Computed values

1. Ba2AlGeP [P21/m], at 600 K: r2SCAN+rVV10 κph ∥ a 0.70 W/(m K), lattice thermal conductivity κl in the b direction 1.8 W/(m K), κL,c 0.73 W/(m K)
2. tetragonal CaCoFeF6 [#102], at a temperature of 300 K: r2SCAN+U κL 3.3 W/(m K), isotope-pure lattice thermal conductivity (LTC) 3.4 W/(m K), phonon thermal conductivity for a grain size of 100 nm 2.9 W/(m K), lattice thermal diffusivity αL 1.2 mm²/s, heat capacity at constant volume (Cv) 2.73 MJ/(m³ K), anharmonic linewidth/frequency (heat-capacity-weighted, %) 4.5
3. LuWO4Cl [P-1], at 300 K: DFT-r2SCAN κL 2.7 W/(m K), isotope-pure lattice thermal conductivity (LTC) 2.7 W/(m K), phonon thermal conductivity for a grain size of 100 nm 2.0 W/(m K), lattice thermal diffusivity αL 1.4 mm²/s, heat capacity at constant volume (Cv) 1.94 MJ/(m³ K), anharmonic linewidth/frequency (heat-capacity-weighted, %) 2.6
4. rhabdophane-type CePO4, at a temperature of 600 K: r2SCAN+U κph ∥ a 1.8 W/(m K), lattice thermal conductivity κl in the b direction 1.8 W/(m K), κL,c 2.8 W/(m K)
5. monoclinic Bi2AsS2 [#12], at a temperature of 300 K: r2SCAN+rVV10 κL 2.0 W/(m K), isotope-pure lattice thermal conductivity (LTC) 2.0 W/(m K), phonon thermal conductivity for a grain size of 100 nm 1.4 W/(m K), lattice thermal diffusivity αL 1.3 mm²/s, heat capacity at constant volume (Cv) 1.53 MJ/(m³ K), anharmonic linewidth/frequency (heat-capacity-weighted, %) 3.2
6. cubic Ca4As2Se [#227], at a temperature of 600 K: r2SCAN+rVV10 κL 2.1 W/(m K), isotope-pure lattice thermal conductivity (LTC) 2.1 W/(m K), phonon thermal conductivity for a grain size of 100 nm 1.6 W/(m K), lattice thermal diffusivity αL 1.7 mm²/s, heat capacity at constant volume (Cv) 1.26 MJ/(m³ K), anharmonic linewidth/frequency (heat-capacity-weighted, %) 2.5
7. ZrMo2O8 [C2/c], at 300 K: DFT-r2SCAN κL 2.3 W/(m K), isotope-pure lattice thermal conductivity (LTC) 2.3 W/(m K), phonon thermal conductivity for a grain size of 100 nm 1.9 W/(m K), lattice thermal diffusivity αL 0.99 mm²/s, heat capacity at constant volume (Cv) 2.30 MJ/(m³ K), anharmonic linewidth/frequency (heat-capacity-weighted, %) 2.9
8. tetragonal CuGa3As2Te2 [#115], at a temperature of 300 K: r2SCAN+rVV10 κph ∥ a 16 W/(m K), lattice thermal conductivity κl in the b direction 16 W/(m K), κL,c 9.8 W/(m K)
9. monoclinic Sr2MnWO6 [#14], at a temperature of 600 K: r2SCAN+U κph ∥ a 1.7 W/(m K), lattice thermal conductivity κl in the b direction 1.6 W/(m K), κL,c 1.8 W/(m K)
10. rhombohedral Ba7Ti2Ta4O21 [#166], at a temperature of 600 K: DFT-r2SCAN κL 2.0 W/(m K), isotope-pure lattice thermal conductivity (LTC) 2.0 W/(m K), phonon thermal conductivity for a grain size of 100 nm 1.8 W/(m K), lattice thermal diffusivity αL 0.74 mm²/s, heat capacity at constant volume (Cv) 2.77 MJ/(m³ K), anharmonic linewidth/frequency (heat-capacity-weighted, %) 4.5
11. cubic La3Y2Ga3O12 [#230], at a temperature of 600 K: DFT-r2SCAN κL 2.6 W/(m K), isotope-pure lattice thermal conductivity (LTC) 2.7 W/(m K), phonon thermal conductivity for a grain size of 100 nm 2.0 W/(m K), lattice thermal diffusivity αL 0.93 mm²/s, heat capacity at constant volume (Cv) 2.76 MJ/(m³ K), anharmonic linewidth/frequency (heat-capacity-weighted, %) 3.8
12. ZnBeSe2 [Pmn21], at 600 K: DFT-r2SCAN κL 7.9 W/(m K), isotope-pure lattice thermal conductivity (LTC) 8.1 W/(m K), phonon thermal conductivity for a grain size of 100 nm 4.4 W/(m K), lattice thermal diffusivity αL 3.9 mm²/s, heat capacity at constant volume (Cv) 2.02 MJ/(m³ K), anharmonic linewidth/frequency (heat-capacity-weighted, %) 1.8